Within r²SCAN+rVV10, Fm-3m PbS(100) on C2/m Ga2O3(100) is found to have an ideal work of separation of 0.563 J m-2, a shortest nearest-neighbour distance across the interface of 2.74 Å and an interfacial dipole shift of -0.771 eV.

Si (111) (Fd-3m) covered by RbHoO2 (10-14) (R-3m) was studied in r²SCAN+rVV10, where its shortest nearest-neighbour distance across the interface equals 1.72 Å.

ZnTiO3 (0001) (R-3) covered by Cu (111) (Fm-3m) was studied in r²SCAN+rVV10, where its shortest nearest-neighbour distance across the interface equals 2.30 Å and its interfacial dipole shift equals 0.635 eV.

La3TaO7 (001) (Cmcm) covered by BaF2 (110) (Fm-3m) was studied in r²SCAN+rVV10, where its shortest nearest-neighbour distance across the interface equals 2.04 Å.

Pnma HfSi(210) on 4H SiC(11-20) was studied in r²SCAN+rVV10, where its shortest nearest-neighbour distance across the interface equals 1.96 Å and its interfacial dipole shift equals -0.314 eV.

Fm-3m Pt(100) on F-43m TiNiSn(100) was studied in r²SCAN+rVV10 (remark: this method failed a lab check: work of separation), where its ideal work of separation equals 4.31 J m-2.

an AlAs/Al0.25Ga0.75As0.625Sb0.375 heterostructure on GaAs(001) was studied in HSE06 with spin–orbit coupling, where its electron barrier from AlAs into Al0.25Ga0.75As0.625Sb0.375 equals 0.231 eV, its hole barrier from AlAs into Al0.25Ga0.75As0.625Sb0.375 equals -1.02 eV, its calculated band gap of AlAs equals 1.97 eV and its calculated band gap of Al0.25Ga0.75As0.625Sb0.375 equals 1.18 eV.

Within DFT (r2SCAN), Hf2N (P42/mnm, no. 136) is found to have a mean atomic volume of 15.3 Å3/atom.

cubic WNaO3 was studied in DFT (r2SCAN), where its formation energy per atom equals -2.29 eV per atom.

orthorhombic ZnSiN2 (Pna21) was studied in DFT (r2SCAN), where its modulus of rigidity equals 127 GPa and its tensile modulus equals 318 GPa.

Within r²SCAN+rVV10 with HSE06 band edges, the NbB (001) (Cmcm)/Y2SiO5 (20-1) (C2/c) interface (remark: this method failed a lab check: a barrier's change between two metals on one substrate) is found to have a Schottky barrier to the conduction band of 1.95 eV and a Schottky barrier to the valence band of 4.61 eV.

Within r²SCAN+rVV10 with HSE06 band edges, CaF2 (111) (Fm-3m) on BaO (100) (Fm-3m) is found to have a hole barrier from CaF2 into BaO of -5.51 eV and an electron barrier from BaO into CaF2 of 0.758 eV.